First-principles data

4H-SiC in P63mc, As on Si's site next to vanadium (V, which isn't a vacancy) on Si's site, on the hexagonal site of Si and the quasi-cubic site of Si, net spin 1 μB at charge +1 and 2 μB at charge 0; HISS + one-dimensional multiphonon theory with HSE06 coupling (remark: other routes probably dominate; such values missed their lab check badly, and real capture can be far faster); direct non-radiative multiphonon capture cross-section for electrons at 300 K, defect initially in charge state +1 1.3e-22 cm²
hafnium oxide in Pca21, substitutional Mg impurity at the Hf site, overall spin moment 0 μB when the defect charge is 0, 1 μB when it is -1; DD-r2SCAN + one-dimensional multiphonon theory with HSE06 coupling (remark: one charge is never the lowest (negative U); the carrier changes its orbital on the way; one vibration describes it poorly; other routes probably dominate; such values missed their lab check badly, and real capture can be far faster); hole-capture cross section of the -1 charge state at 300 K, direct multiphonon process 1.8e-20 cm²
wurtzite GaN in P63mc, Li on Ga's site next to Zn on Ga's site, net spin 1 μB at charge -2 and 0 μB at charge -3; DD-r2SCAN + one-dimensional multiphonon theory with HSE06 coupling (remark: the pair isn't bound at some charges; other routes probably dominate; depends on where the coupling is taken; such values missed their lab check badly, and real capture can be far faster); direct non-radiative multiphonon capture cross-section for electrons at 300 K, defect initially in charge state -2 5.3e-21 cm²